First-principles data

TiGeO4(100) surface in No. 119, 3.7 Å thin film
functional: DFT-LDA
ionization potential: 8.38 eV

TiTaNb2C3(11-20) surface in No. 160, 4.7 Å thin film
functional: DFT (PBEsol)
surface energy: 3.53 J/m2

Sc3AsS2(10-10) surface in No. 164, 12.9 Å thin film
functional: HSE06 hybrid DFT
density of states within about 0.2 eV of the Fermi level: 0.322 states/eV per atom

α-Pt2Si, Ga_Pt center, doped with 12.5% gallium
functional: AM05
density of states within about 0.4 eV of the Fermi level: 0.376 states/eV per atom

Al2CS in No. 122
functional: DD-RSH-CAM
calculated widest gap near the Fermi level: 2.888 eV
calculated gap between filled and empty levels: 2.888 eV

MoRh2 in Cmcm, neutral O interstitial, 36-atom cell
functional: HSE12
density of states within about 0.4 eV of the Fermi level: 0.474 states/eV per atom

Sc5CoAg4(110) surface in No. 123, 6.9 Å thin film
functional: r2SCAN meta-GGA
remark: doubtful
magnetic moment: 0.08 μB/atom

marcasite-type RuN2(100) surface, 10.2 Å thin film
functional: DFT (PBEsol)
work function: 4.56 eV

TlInF3(010) surface in No. 12, 8.7 Å thin film
functional: HSE06 hybrid DFT
calculated band gap: 3.16 eV

Na2LaYS4 in No. 10
functional: B1WC
calculated band gap: 3.32 eV

Ta3S2 in No. 139, W_Ta center (10-fold site), 1 out of 15
functional: HSE06+D3(BJ)
density of states within about 0.4 eV of the Fermi level: 0.396 states/eV per atom

Mg3La3PdIn2, (10-10) surface slab, around 13 Å in thickness, indices relative to the ordered structure's axes, outermost In exchanged for Sn
functional: r2SCAN meta-GGA
density of states within about 0.2 eV of the Fermi level: 0.853 states/eV per atom

Sr2NiAuAl4 in No. 6
functional: vdW-DF2
density of states within about 0.4 eV of the Fermi level: 0.464 states/eV per atom

NaCoF3(001) surface in No. 62, 10.7 Å thin film
functional: DFT (PBEsol)
remark: not the ground state
magnetic moment: 0.60 μB/atom

WMoS3Te in Pm, neutral Mo-on-W antisite (next to 5 S and 1 Te), 24-atom cell
functional: r2SCAN+D3(BJ)
mean outward shift of the defect site's first shell of neighbours: 0.002 Å
largest shift of a host atom: 0.008 Å

Mn2Rh3Ge in No. 164
functional: r2SCAN meta-GGA
density of states within about 0.4 eV of the Fermi level: 0.306 states/eV per atom
spin polarisation near the Fermi level: 61.90 %
largest spin moment on one atom: 3.856 μB

ordered GaP0.5Sb0.5(010) surface in No. 12, 3.7 Å thin film
functional: r2SCAN meta-GGA
remark: doubtful
density of states within about 0.2 eV of the Fermi level: 0.244 states/eV per atom

La2Sc2In2O in I4/mmm, neutral H interstitial, 35-atom cell, from the pure elements
functional: HSE06 hybrid DFT
remark: doubtful: it includes the strain energy of another functional's geometry
formation energy: -0.67 eV

Cs6AgAu3I2 in No. 5
functional: SevenNet-l3i5 (machine-learned potential)
formation energy: -0.69 eV/atom

In8Sn in No. 139
functional: DFT (PBEsol)
formation energy: 0.00 eV/atom

ZrTa2SiC4 in No. 156, Hf_Zr center, 1 out of 4
functional: MACE-MPA-0 (machine-learned potential)
substitution energy: -0.01 eV

InGa4P2Sb3 in R3m, (11-20) surface, 4.2 Å film
functional: r2SCAN meta-GGA
surface energy: 0.45 J/m2

BaBi2O6 in No. 162, P_O center, 1 out of 18
functional: MACE-MPA-0 (machine-learned potential)
substitution energy: 0.91 eV

La2NiGa8 in No. 65, Al_Ga center (site 2 of 3), 1 out of 24
functional: DFT (PBEsol)
lattice constant a: 6.117 Å
lattice constant b: 6.125 Å
lattice constant c: 11.32 Å
mean distance from the doped site to its 12 nearest neighbours: 3.052 Å
change in volume per atom: 0.014 %

Co2Pt3Cu7 in Cmmm
functional: r2SCAN meta-GGA
mean distance from Pt to its 12 nearest neighbours: 2.628 Å

Co3Ga in I4/mmm, (100) surface, 3.6 Å film
functional: HSE06 hybrid DFT
density of states within about 0.2 eV of the Fermi level: 0.221 states/eV per atom
spin polarisation near the Fermi level: 42.14 %
largest spin moment on one atom: 2.295 μB

RuPS in P21/c
functional: HSE06 hybrid DFT
calculated smallest direct gap: 1.932 eV

Cu2HgSiS4(100) surface in No. 121, 8.1 Å thin film
functional: DFT (PBEsol)
work function: 5.82 eV

ordered Mg0.2Zn0.8S0.6Te0.4(11-20) surface in No. 160, 6.0 Å thin film
functional: r2SCAN meta-GGA
surface energy: 0.30 J/m2

TiMoPd6 in No. 25, V_Pd⁰ center (site 3 of 4), simulation box of 32 atoms
functional: DFT (PBEsol)
density of states within about 0.4 eV of the Fermi level: 0.691 states/eV per atom

CsLaCdTe3 in No. 63, V_La⁰ center, simulation box of 36 atoms
functional: WC
net spin moment of the cell: 1 μB
largest spin moment on one atom: 0.219 μB

ordered Rb1.5Na0.5WO4 in No. 164, Cl_O center (2-fold site), 1 out of 24
functional: r2SCAN meta-GGA
remark: doubtful: differences from other cells or methods may come from unequal k-meshes, smearings or other settings
largest spin moment on one atom: 0.274 μB